DFT results

compound & symmetry & case & lab value & theory & calculated max. energy gap near E$_F$ [eV] & calculated energy separation between the highest filled and lowest empty states [eV] \\
\hline
LuAlB2O6 & R-3 & - & - & DD-PBE0 & 9.234 & 9.234 \\
Si & P2$_1$/m, No. 11 & substitutional aluminum atom (Al$_\text{Si}$) (site 7 of 9), 1-in-36 replacement & Si (Fd-3m): band gap = 1.14 eV (undoped) & r2SCAN+rVV10 & 0.627 & 0.000 \\
2H-MoSe$_2$ & - & platinum dopant on a molybdenum site (Pt$_\text{Mo}$), 1-in-8 replacement & undoped MoSe2 (P63/mmc): band gap = 1.1 eV (indirect) & B1WC & 0.847 & 0.847 \\
NaBH$_3$ & P$\bar{1}$, No. 2 & lithium dopant on a sodium site (Li$_\text{Na}$), 1-in-12 replacement & - & DFT-HSE06 & 5.925 & 5.925 \\